Computed values

| crystal | case | method | remark | harm. freq. [1/cm] |
|---|---|---|---|---|
| α-cristobalite SiO₂(101) surface with 4.9 single silanol groups per nm² | gain peak (mostly the symmetric C-H stretch of CH3 bonded to N) in the infrared difference spectrum (after less before, reacting groups only, field normal to the surface, 20 cm-1 line width) of the step Hf-O-H* + Zr(NMe2)4 → Hf-O-Zr(NMe2)3* + HNMe2 (earlier: HfCl4 binds at O-H and loses Cl as HCl, then H2O replaces the grafted group's Cl with OH, releasing HCl (three times)), 1.6 nm² cell | r2SCAN+rVV10 | such values missed their lab check in r2SCAN+rVV10; the product may have lower forms | 2937 |